3C-SiC (F-43m), Mo on Si's site, net spin 0 μB at charge +2 and 1 μB at charge +1 by DD-r2SCAN (remark: from an extrapolated curve; such barriers missed their lab check, and real ones can be far lower) → classical electron capture barrier at charge +2 from the configuration coordinate diagram 1.81 eV